Simulation summary

crystal, symmetry, system, functional, remark, strain normal to the (001) plane [%]
Sn₂LaKO₆, I-42m, "biaxial ε∥ = +2%, (001) plane", r²SCAN, -, -1.333
Hg₂Mg₃Se₅, I-4m2, "biaxial ε∥ = +1.5%, (001) plane", HSE06, -, -2.226
K2NiF4-type dicalcium germanate, -, "biaxial ε∥ = +1.5%, (001) plane", HSE06, -, -1.015
Ga₂Fe₅Si, I4/mmm, "biaxial ε∥ = +0.75%, (001) plane", PBEsol, -, -0.759
stannite Cu2CdGeSe4, I-42m, -1% biaxial strain in the (001) plane, r²SCAN, -, 1.331
TiPt2Al, P4/mmm, -2% biaxial strain in the (001) plane, r²SCAN, -, 2.554
TiCoNi2, P4/mmm, -1% biaxial strain in the (001) plane, PBEsol, -, 0.976
Ni5AlSe2, I4/mmm, +1.5% biaxial strain in the (001) plane, r²SCAN+D3(BJ), -, -1.665
LaFe4Al8, I4/mmm, -1.5% biaxial strain in the (001) plane, PBEsol, -, 0.604
Al₂Ga₂NAs₃, P-4m2, "biaxial ε∥ = +0.75%, (001) plane", r²SCAN, -, -0.707
hafnium(IV) silicate (HfSiO₄), I4₁/amd, "biaxial ε∥ = -1%, (001) plane", HSE06, -, 0.642
Nb2Mo2AgCu3, P4mm, +1.6% biaxial strain in the (001) plane, r²SCAN, -, -1.242
FeCuCaGe₂, I-4m2, "biaxial ε∥ = +1.2%, (001) plane", PBEsol, not the ground state, -1.158
Al₅Ni₄Pt, P4/m, "biaxial ε∥ = -2%, (001) plane", r²SCAN, -, 3.369
TaMo2B2, P4/mbm, +0.8% biaxial strain in the (001) plane, r²SCAN, -, -0.467
FeCo2Ge, P4/mmm, -1.6% biaxial strain in the (001) plane, PBEsol, -, 2.622
Ir₄La₂GeSi₃, P-4m2, "biaxial ε∥ = -1.2%, (001) plane", r²SCAN, -, 1.200
BaSrTi2Sn4O12, I4mm, -2% biaxial strain in the (001) plane, PBEsol, -, 6.604
EuCo4P3, P4/mmm, -1% biaxial strain in the (001) plane, PBEsol, -, 1.387
tetragonal strontium tin oxide, I4/mcm, "biaxial ε∥ = +3%, (001) plane", HSE06, -, -1.830
SmB₅C, P4mm, "biaxial ε∥ = -0.5%, (001) plane", PBEsol, -, 0.072
Nb₂Se, P4/nmm, "biaxial ε∥ = -1%, (001) plane", r²SCAN+D3(BJ), -, 0.745
MgC2, P42/mnm, -0.8% biaxial strain in the (001) plane, HSE06, -, 0.562
Ba2NiPtRu2Ge4, P-4m2, +2.25% biaxial strain in the (001) plane, r²SCAN, -, -3.472